In2Ga3Al3P8 [Pm], Ge substituting for In (site 1 of 2), 1 in 4 by DFT (r2SCAN) => computed widest DOS gap near the Fermi level E_F 0.948 eV, computed HOMO-LUMO energy gap ΔE_HL 0.000 eV